Q: What does r2SCAN+rVV10 give for tetragonal CrO2(110)/cubic CaSe(100), coincidence cell 2 (remark: this method failed a lab check: work of separation)?
A: The W_sep is 0.793 J m⁻².

Q: What does r2SCAN+rVV10 give for TiO2(110) [P42/mnm]/zircon-type HfSiO4(100)?
A: The W_sep is 0.767 J m⁻², the smallest cross-interface atomic separation is 2.08 angstrom and the dipole potential step across the interface is 0.484 eV.

Q: What does r2SCAN+rVV10 give for R-3m RbHoSe2(10-11) on Fd-3m Si(100)?
A: The W_sep is 0.912 J m⁻², the smallest cross-interface atomic separation is 2.30 angstrom and the dipole potential step across the interface is -1.93 eV.

Task: estimate the r2SCAN+rVV10 result for Fm-3m Cu(111) on P21/c GeS2(001) (remark: this method failed a lab check: work of separation).
Answer: W_sep 0.937 J m⁻²